Calculated properties

r2SCAN with HSE06's shift gives amorphous Se-Ge (28 at.% Ge, balance Se) (remark: a learned potential made the glass) a n(1550 nm) of 2.457. r2SCAN with HSE06's shift gives amorphous Ge40As25Se30Te5 (remark: a learned potential made the glass) a n(1550 nm) of 3.856. r2SCAN with HSE06's shift gives amorphous As-Te-Sn (41 at.% Te and 9 at.% Sn, balance As) (remark: a learned potential made the glass) a n(1550 nm) of 4.539. r2SCAN with HSE06's shift gives amorphous Ge-Te-Sb-As (30 at.% Te, 20 at.% Sb and 6 at.% As, balance Ge) (remark: a learned potential made the glass) a n(1550 nm) of 5.120. r2SCAN with HSE06's shift gives amorphous Si-Se-As (30 at.% Se and 25 at.% As, balance Si) (remark: a learned potential made the glass) a n(1550 nm) of 2.906. r2SCAN with HSE06's shift predicts that amorphous Sb-Se-Ge-S (28 at.% Se, 10 at.% Ge and 5 at.% S, balance Sb) (remark: a learned potential made the glass) has a n(1550 nm) of 4.859. r2SCAN with HSE06's shift gives amorphous Sb50Ga13Ge7S30 (remark: a learned potential made the glass) a n(1550 nm) of 4.694. r2SCAN with HSE06's shift predicts that amorphous Ge15S50Te35 (remark: a learned potential made the glass) has a n(1550 nm) of 3.147. r2SCAN with HSE06's shift predicts that amorphous As-Te-Ge-Sb (39 at.% Te, 11 at.% Ge and 11 at.% Sb, balance As) (remark: a learned potential made the glass) has a n(1550 nm) of 4.441. r2SCAN with HSE06's shift gives amorphous S-Se-Ge (41 at.% Se and 9 at.% Ge, balance S) (remark: a learned potential made the glass) a n(1550 nm) of 2.273. r2SCAN with HSE06's shift gives amorphous Sb-S-P-Te (21 at.% S, 10 at.% P and 9 at.% Te, balance Sb) (remark: a learned potential made the glass) a n(1550 nm) of 5.149. r2SCAN with HSE06's shift predicts that amorphous Te-As-Se (34 at.% As and 16 at.% Se, balance Te) (remark: a learned potential made the glass) has a n(1550 nm) of 4.125. r2SCAN with HSE06's shift predicts that amorphous Se-Te-Ge-Sb (12 at.% Te, 11 at.% Ge and 11 at.% Sb, balance Se) (remark: a learned potential made the glass) has a n(1550 nm) of 3.045. r2SCAN with HSE06's shift predicts that amorphous Se-Te-Ag (13 at.% Te and 5 at.% Ag, balance Se) (remark: a learned potential made the glass) has a n(1550 nm) of 3.299. r2SCAN with HSE06's shift predicts that amorphous S-Te-Ge-Sb (23 at.% Te, 20 at.% Ge and 7 at.% Sb, balance S) (remark: a learned potential made the glass) has a n(1550 nm) of 2.610. r2SCAN with HSE06's shift gives amorphous Se-Si-Ge (33 at.% Si and 5 at.% Ge, balance Se) (remark: a learned potential made the glass) a n(1550 nm) of 2.225. r2SCAN with HSE06's shift predicts that amorphous Ge15Te61S24 (remark: a learned potential made the glass) has a n(1550 nm) of 4.128. r2SCAN with HSE06's shift predicts that amorphous Se-Sb (46 at.% Sb, balance Se) (remark: a learned potential made the glass) has a n(1550 nm) of 3.748. r2SCAN with HSE06's shift gives amorphous As-Te-Ge (39 at.% Te and 20 at.% Ge, balance As) (remark: a learned potential made the glass) a n(1550 nm) of 4.175. r2SCAN with HSE06's shift gives amorphous S-Ag-As (23 at.% Ag and 23 at.% As, balance S) (remark: a learned potential made the glass) a n(1550 nm) of 2.727. r2SCAN with HSE06's shift gives amorphous Se-Sb-Ge (35 at.% Sb and 7 at.% Ge, balance Se) (remark: a learned potential made the glass) a n(1550 nm) of 3.244. r2SCAN with HSE06's shift gives amorphous S-Ge-Te (26 at.% Ge and 24 at.% Te, balance S) (remark: a learned potential made the glass) a n(1550 nm) of 2.489. r2SCAN with HSE06's shift predicts that amorphous S-Ge-Te-Se (32 at.% Ge, 18 at.% Te and 12 at.% Se, balance S) (remark: a learned potential made the glass) has a n(1550 nm) of 2.541. r2SCAN with HSE06's shift gives amorphous Si39Te33Se28 (remark: a learned potential made the glass) a n(1550 nm) of 2.536.